Calculated properties

With rSCAN, we obtain for hexagonal Zr4SiC2S (P-6m2) a density of states within about 0.2 eV of the Fermi energy of 0.355 states/eV per atom. Calculations on Ba2Zn2SnAs (P-6m2) (on the lattice of Ba2Au2SnAs) with rMS-RPBEl yield a density of states within about 0.2 eV of the Fermi energy of 0.747 states/eV per atom. With LDA (VWN), we obtain for MgIr2Sn2 (P-3m1) (-1.5% biaxial strain in the (11-20) plane) a density of states within about 0.2 eV of the Fermi energy of 0.417 states/eV per atom. Calculations on trigonal HfNb2TaC4 (P3m1) with r2SCAN meta-GGA yield a density of states within about 0.2 eV of the Fermi energy of 0.475 states/eV per atom. Calculations on tetragonal RhIr (P4/mmm) with DFT (PBEsol) yield a density of states within about 0.2 eV of the Fermi energy of 1.087 states/eV per atom, a Fermi velocity averaged over the Fermi surface of 6.021 10⁵ m/s, a direction-averaged Drude plasma frequency of 9.910 eV, a free-carrier plasma energy in the ab plane of 9.996 eV, a c-axis Drude plasma frequency of 9.736 eV and a ρ_0λ averaged over transport directions of 3.647 10⁻¹⁶ Ω m². With HSE06 hybrid DFT, we obtain for In3Al2N3Sb2 (R3m) a density of states within about 0.2 eV of the Fermi energy of 0.149 states/eV per atom. With r2SCAN meta-GGA, we obtain for hexagonal SnAlY (P-6m2) (on the lattice of LaAlSn) a density of states within about 0.2 eV of the Fermi energy of 0.343 states/eV per atom and a Fermi velocity averaged over the Fermi surface of 4.491 10⁵ m/s. Calculations on tetragonal CdCaGe (P4/nmm) (on the lattice of CaMgGe) with r2SCAN-L yield a density of states within about 0.2 eV of the Fermi energy of 0.176 states/eV per atom. With r2SCAN+D3(BJ), we obtain for Hf2ZrSe2Te4 (P3m1) a density of states within about 0.2 eV of the Fermi energy of 0.150 states/eV per atom. Calculations on trigonal Sn3S4Te2 (P3m1) with DFT-LDA yield a density of states within about 0.2 eV of the Fermi energy of 0.341 states/eV per atom. With r2SCAN+SOC, we obtain for Ti2Ag (I4/mmm) a density of states within about 0.2 eV of the Fermi energy of 0.602 states/eV per atom and a Fermi velocity averaged over the Fermi surface of 3.738 10⁵ m/s. With rev-vdW-DF2, we obtain for tetragonal PtLaGe3 (I4mm) a density of states within about 0.2 eV of the Fermi energy of 0.281 states/eV per atom. With mBEEF, we obtain for orthorhombic Ag5Pt (Cmmm) a density of states within about 0.2 eV of the Fermi energy of 0.258 states/eV per atom. Calculations on trigonal AlGa2Ni2 (P-3m1) (+1% biaxial strain in the (0001) plane) with DFT (PBEsol) yield a density of states within about 0.2 eV of the Fermi energy of 0.275 states/eV per atom and a half-trace of the in-plane stress tensor (compression negative) of 2.991 GPa. With r2SCAN meta-GGA, we obtain for Hf2Al (P63/mmc) (on the lattice of Nb2Al) a density of states within about 0.2 eV of the Fermi energy of 0.740 states/eV per atom, a direction-averaged Drude plasma frequency of 4.527 eV, a free-carrier plasma energy in the ab plane of 4.001 eV, a c-axis Drude plasma frequency of 5.427 eV, a ρ_0λ averaged over transport directions of 10.67 10⁻¹⁶ Ω m² and a product of resistivity and electron mean free path in the ab plane of 13.18 10⁻¹⁶ Ω m². With HSE06 hybrid DFT, we obtain for tetragonal GaTiLu (P4/nmm) a density of states within about 0.2 eV of the Fermi energy of 0.654 states/eV per atom. With r2SCAN meta-GGA, we obtain for Fe3CoB2 (Fmm2) a density of states within about 0.2 eV of the Fermi energy of 0.519 states/eV per atom, a DOS spin polarization near E_F of -60.23 % and a largest atomic spin magnetic moment of 2.613 μ_B. Calculations on orthorhombic AuV5 (Cmmm) with HSE06 hybrid DFT yield a density of states within about 0.2 eV of the Fermi energy of 0.546 states/eV per atom, a G_H of 76.60 GPa, a polycrystalline Young's modulus (Hill) of 204.4 GPa, a ν (Hill average) of 0.334, a polycrystalline longitudinal elastic wave velocity v_l of 5.796 km s⁻¹ and a transverse acoustic velocity v_T in polycrystalline form of 2.894 km s⁻¹. With HSE06 hybrid DFT, we obtain for trigonal Mo2ZrSiC4 (P3m1) a density of states within about 0.2 eV of the Fermi energy of 0.243 states/eV per atom, a G_H of 80.89 GPa, a polycrystalline Young's modulus (Hill) of 214.9 GPa, a C11 of 365.2 GPa, a C12 of 213.7 GPa and a C13 of 106.8 GPa. With HSE06 hybrid DFT, we obtain for MgNb2Ni3 (P4/mmm) (+1.6% biaxial strain in the (001) plane) a density of states within about 0.2 eV of the Fermi energy of 0.537 states/eV per atom, a strain energy of 5.711 meV atom⁻¹ and a half-trace of the in-plane stress tensor (compression negative) of 4.064 GPa. With DFT-LDA, we obtain for orthorhombic NbHfC2 (Pmmn) a density of states within about 0.2 eV of the Fermi energy of 0.314 states/eV per atom. Calculations on tetragonal Ga4Ta2Zr (I4/mmm) with DFT-LDA yield a density of states within about 0.2 eV of the Fermi energy of 0.263 states/eV per atom. With r2SCAN+rVV10, we obtain for cubic K (elemental potassium) (Im-3m) (-1% biaxial strain in the (001) plane) a density of states within about 0.2 eV of the Fermi energy of 0.699 states/eV per atom, a Fermi velocity averaged over the Fermi surface of 8.914 10⁵ m/s, a strain energy of 0.193 meV atom⁻¹ and a half-trace of the in-plane stress tensor (compression negative) of -0.026 GPa. With BLYP, we obtain for PdAuIn (Imma) (on the lattice of NiAuIn) a density of states within about 0.2 eV of the Fermi energy of 0.264 states/eV per atom.